Simulation summary

trigonal Cl$_{2}$Mn [P$\bar{3}$m1] / r²SCAN+U+rVV10 / number of electrons in occupied 3d states per Mn atom: 5.2 / occupied Mn 3d band centre relative to the VBM: -2.81 eV / number of electrons in occupied 3p states per Cl atom: 5.6 / occupied Cl 3p band centre relative to the VBM: -2.61 eV
rhombohedral LiNa$_{4}$Pa$_{3}$Se$_{8}$ [R$\bar{3}$m] / r²SCAN+rVV10 / Drude plasma frequency: 0.90 eV / RMS Fermi velocity: 1.39 ×10⁵ m/s / ρ$_{0λ}$ product: 90.3 ×10⁻¹⁶ Ω m² / minimum unscreened plasma frequency: 0.58 eV / ω$_{p}$,max: 1.02 eV / electrical resistivity times electron mean free path (ρ·λ) for transport along the best axis: 70.3 ×10⁻¹⁶ Ω m²
Fe3B7O13Cl [R3c] / r²SCAN+U shifted to the HSE06 gap / threshold energy for direct absorption of 1 per micrometer: 4.22 eV / theoretical optical absorption onset relative to E$_{g}$: 0.09 eV / threshold energy for direct absorption of 10 per micrometer: 6.33 eV / α at 589 nm (direct transitions only): 0.00 per μm / ideal solar cell efficiency for a 0.5 μm thick absorber with direct absorption only: 0.0 %
hexagonal Ca$_{6}$InN$_{5}$ [P6$_{3}$/mcm] / r2SCAN / hole eff. mass (ab plane): 4.5 m₀ / c-axis hole effective mass: 7.8 m₀